Computed values

tetragonal ZrRu₈ (I4/mmm, tetragonal) was studied in PBEsol, where its D(E) averaged from about 0.2 eV below to about 0.2 eV above EF equals 1.095 states/eV per atom.
trigonal MoCoGaC (P3̄m1, trigonal) was studied in r2SCAN+rVV10, where its D(E) averaged from about 0.2 eV below to about 0.2 eV above EF equals 0.394 states/eV per atom.
Within r2SCAN+rVV10, AgPbSeBr (P4/nmm) is found to have a D(E) averaged from about 0.2 eV below to about 0.2 eV above EF of 0.163 states/eV per atom.
Within rVV10, Cu2InSn (Pmmn) (started as Pmmn) is found to have a D(E) averaged from about 0.2 eV below to about 0.2 eV above EF of 0.349 states/eV per atom.
Within mBEEF, hexagonal palladium silicide (+2% biaxial strain in (101̄0), no Poisson relaxation) is found to have a D(E) averaged from about 0.2 eV below to about 0.2 eV above EF of 0.211 states/eV per atom.
Within HSE12s, monoclinic Co₄NiPt₄Cu (Cm, monoclinic) (pressurized to 1.5 GPa) is found to have a D(E) averaged from about 0.2 eV below to about 0.2 eV above EF of 0.320 states/eV per atom, a DOS spin polarization near EF of -20.98 % and a largest atomic spin magnetic moment of 2.504 μ_B.
rhombohedral BaMoF₆ (R3̄, rhombohedral) (+1.12% shear deformation between [112̄0] and [0001]) was studied in PBEsol (remark: doubtful: the average over energy may be far from the value at the Fermi level itself, and can even change the other way), where its D(E) averaged from about 0.2 eV below to about 0.2 eV above EF equals 0.982 states/eV per atom.
ZrTi3Si3Ge (Pm) was studied in LAK, where its D(E) averaged from about 0.2 eV below to about 0.2 eV above EF equals 0.345 states/eV per atom.
Within LDA, cubic VMo₃ (Fm3̄m, cubic) is found to have a D(E) averaged from about 0.2 eV below to about 0.2 eV above EF of 0.546 states/eV per atom and a Fermi-surface average of vF of 6.372 10⁵ m/s.
V2NbGa2 (P4/mbm) (-1.6% uniaxial strain along [110]) was studied in HSE12+SOC, where its D(E) averaged from about 0.2 eV below to about 0.2 eV above EF equals 0.330 states/eV per atom.
Within LDA, monoclinic YIrIn (C2/m, monoclinic) is found to have a D(E) averaged from about 0.2 eV below to about 0.2 eV above EF of 0.508 states/eV per atom.
Within HISS, PbNbS3 (Pm-3m) is found to have a D(E) averaged from about 0.2 eV below to about 0.2 eV above EF of 0.312 states/eV per atom.
Ru6PtNi2 (P-3m1) (at 1.5 GPa) was studied in PBEsol, where its D(E) averaged from about 0.2 eV below to about 0.2 eV above EF equals 1.258 states/eV per atom.
Within PBEsol, tetragonal Cr₄FeAl₅ (P4/mmm, tetragonal) is found to have a D(E) averaged from about 0.2 eV below to about 0.2 eV above EF of 0.724 states/eV per atom, a DOS spin polarization near EF of -33.37 % and a largest atomic spin magnetic moment of 2.465 μ_B.
Within PBEsol+SOC, trigonal Fe₂Mn (P3̄m1, trigonal) is found to have a D(E) averaged from about 0.2 eV below to about 0.2 eV above EF of 1.301 states/eV per atom, a largest atomic spin magnetic moment of 1.963 μ_B and a magnitude of the largest atomic orbital magnetic moment of 0.044 μ_B.
Within HSE06, YbAu3B2 (P6/mmm) is found to have a D(E) averaged from about 0.2 eV below to about 0.2 eV above EF of 0.360 states/eV per atom.